Simulation summary

Q: What does ωB97X-D3(BJ) give for gaseous TaEtCl3 (name: trichloro(ethyl)tantalum)?
A: The Ta Hirshfeld charge is 0.56 e, the Hirshfeld charge of the ethyl ligand is -0.11 e, the minimum Hirshfeld charge on a single Cl atom is -0.17 e, the most positive Cl net atomic charge by Hirshfeld partitioning is -0.14 e, the Hirshfeld spin population ρ_spin(Ta) is 0.80 and the Hirshfeld-integrated spin density on the ethyl moiety is 0.04.

Task: estimate the r²SCAN-D4//ωB97X-D3(BJ) result for the gas-phase dissociative ionization e⁻ + ZrBr2 → ZrBr + Br⁺ + 2 e⁻ (remark: not checked against measurements; a ground state's spin is unsure).
Answer: thermodynamic threshold (T = 0 K) 16.46 eV

Q: What does HSE06//r²SCAN+rVV10 give for the reaction HF(g) → HF(surface, split or whole) on initially bare ZrO2(-111) (monoclinic phase) + 1.5 HF/nm² adsorbed (cell area 1.33 nm²) (remark: not checked against measurements)?
A: The ΔE_r averaged over coverage from 0 to this value is -1.75 eV and the coverage-averaged reaction energy, 0.8 nm⁻² → this coverage is -1.73 eV.

Q: What does RPBE//rev-vdW-DF2 give for the elementary step CH3* + * → CH2* + H* on Ni(111) (remark: not checked against measurements)?
A: The Δ_rE for separately adsorbed species is 0.12 eV.

Q: What does r2SCAN give for Mg on Zn's site next to interstitial H in wurtzite ZnO (P63mc) (charge +1, Cs symmetry, local vibrational mode: the 7th highest of 7 found about its light atoms, in a phonon gap)?
A: The vibration angle of the defect's Mg atom with respect to the c-axis is 44 °.

Q: What does transition-state theory on RPBE//r²SCAN+rVV10 give for the reaction SiH2Cl2(g) → SiH2Cl* + Cl* (dissociative adsorption) at the two atoms of one dimer (bare Si and bare Si) on H-terminated Si(001)-(2×1) apart from the reaction site, with one C atom in the nearest equivalent top-layer site not bonded to the reaction site (surface supercell of 2.36 nm²) (remark: r2SCAN+rVV10 missed its lab check on barriers)?
A: The log10 of the rate in s⁻¹ per unoccupied site for gas-phase reactant at 1 Torr crossing the barrier at 400 °C is -0.7, the log10 of the rate in s⁻¹ per unoccupied site for gas-phase reactant at 1 Torr crossing the barrier at 600 °C is -0.2, the log10 of the rate in s⁻¹ per unoccupied site for gas-phase reactant at 1 Torr crossing the barrier at 800 °C is 0.2 and the log10 of the rate in s⁻¹ per unoccupied site for gas-phase reactant at 1 Torr crossing the barrier at 1000 °C is 0.4.

Task: estimate the LDA on r²SCAN geometries result for [10-1](010) slip in titanium disilicide (Cmcm) (glide plane in the 1.58 Å interlayer gap, a the shortest and b the longest lattice vector) (remark: not checked against measurements).
Answer: unstable stacking energy, atoms relaxed laterally as well as along the fault normal 1802 mJ/m²

Task: estimate the HSE06 result for an iridium dopant on a silicon site (Ir_Si) in alpha-quartz silica (P3221) (charge -3, spin 1, about C1 symmetry, nucleus: O with 2 Si at 1.58 to 1.68 Å, 3.23 Å from the atom with the most spin) (remark: the ground state is unsure).
Answer: principal component of A(¹⁷O) with the smallest absolute value -6.86 MHz, ¹⁷O A-tensor eigenvalue of intermediate magnitude -6.87 MHz, ¹⁷O A-tensor eigenvalue of largest magnitude -10.4 MHz and core correction A_1c to the ¹⁷O Fermi-contact hyperfine coupling 0.61 MHz

Task: estimate the HSE06 result for NH on S's site in free-standing monolayer 1T-SnS2.
Answer: ground-state charge for electron chemical potential at midgap 0.00 e and sole thermodynamically stable charge 0.00 e

Q: What does r2SCAN give for the Cl_O defect in a-Ga-Zn-O (Ga/Zn = 1/2) (charge -1, as a chloride ion, with two electrons trapped near it, with Cl bonded to Zn at 2.44 Å, Zn at 2.50 Å, Zn at 2.54 Å, Zn at 2.76 Å) (remark: a learned potential made the glass; in a larger cell the conduction band may take its electrons; the ion has left its site, so it's more like an interstitial near a neutral vacancy)?
A: The wavenumber of the highest harmonic normal mode of the defect in a frozen host is 228 cm⁻¹ and the Bader effective charge of that Cl is -0.69 e.

Task: estimate the ωB97X-D3(BJ) result for gaseous Nb(SiHCl2)F4.
Answer: permanent dipole moment 0.94 D

Task: estimate the LC-ωPBE-D3(BJ)/SMD//B3LYP-D4 result for hydrolysis of the Si–Ge bond in the SiGe cluster model SiH(GeH3)F-GeH3 by H2O in aqueous solution (pure water, 3 explicit water molecules added, via the associative pathway) (remark: this method missed its lab check; ωB97M-V's barriers for Ge and SiGe are far above those from measured etch rates).
Answer: Gibbs energy of activation at 25 °C taken as the largest increase from the reactants or any preceding minimum 88.6 kJ/mol and log10 of the Eyring rate constant per bond (s⁻¹) in pure water at 25 °C -2.7

Q: What does B2GP-PLYP-D3(BJ)//ωB97X-D3(BJ) give for gaseous AsHMe2 (name: dimethylarsine)?
A: The vertical ionisation energy (VIE) is 9.02 eV and the adiabatic ionisation energy is 8.35 eV.

Q: What does r2SCAN give for o-Hf0.5Zr0.5O2 (Pca2₁, polar) with 1.56% of O sites vacant and uncompensated ((001)-oriented film, ε = -2% (biaxial), one Hf16Zr16O63 special quasirandom structure, monodomain, x1 along the long cell axis, x3 along P referenced to fluorite) (remark: not checked against measurements)?
A: The effective piezoelectric coefficient d33,f of a clamped film along the film normal is -2.18 pm/V.

Task: estimate the r²SCAN+rVV10 result for the reaction CH3* + H* → CH4(g) (recombinative desorption) at two neighbouring atoms of a step's edge (Ge-CH3 and Ge-H) on otherwise H-covered Si(001)-2×1 with unrebonded SB steps (4.73 nm² cell) (remark: this method missed its lab check on barriers; a spin crossing wasn't calculated; a state with two lone dangling bonds may have a lower, spin-polarized form).
Answer: activation barrier 2.48 eV

Task: estimate the r²SCAN+rVV10 result for RuO4 adsorbed on a full inhibitor layer of thiophene (bound by thiophene → C4H4S*; 2.5 per nm²) on bare Ru(0001) (1.57 nm² cell) (remark: not checked against measurements).
Answer: molecular adsorption energy (negative if bound) -3.00 eV